Calculated properties

| Compound | Space group | Case | Functional | Remark | Result |
|---|---|---|---|---|---|
| Co1 Cu1 Ni1 | Imm2 | (010) face, 8.8 Å film | optB88-vdW | - | net magnetic moment μ 0.77 Bohr magnetons per atom |
| Cd4 O2 S2 Sb1 Y1 | P4/mmm | - | MACE-MPA-0 (machine-learned potential) | doubtful: the cell and its end members may not have kept one structure | mixing energy relative to YCd4SbO4 and YCd4SbS4 in the P4/mmm structure 130.6 meV/atom |